DFT results

We ran HISS on tetragonal BFe3 (I-42m, tetragonal) and found that its mean density of states in a window of roughly ±0.4 eV centred on EF is 0.246 states/eV per atom, its spin polarization near EF is -33.03 % and its maximum atom-resolved spin moment is 2.994 μ_B.